Computed values

We ran r²SCAN+U on FeClF2 [P4/mmm] and found that its ΔH$_f$ is -2.0 eV per atom.
When CaMgCu2As2 [P21/m] is calculated with r2SCAN meta-GGA, the ΔH$_f$ is -0.7 eV per atom.